## B6P (R-3m)
r²SCAN results
net spin moment: 0.00 μB/atom

## La2Mg3Ge3 (Pbam, #55)
r²SCAN results
net spin moment: 0.00 μB/atom